Calculated properties

We ran r2SCAN with spin-orbit coupling, ΔSCF scaled to measurement on Cs2LiScBr6 [P-3m1] and found that its E_abs(Bi³⁺, A band) is 3.28 eV.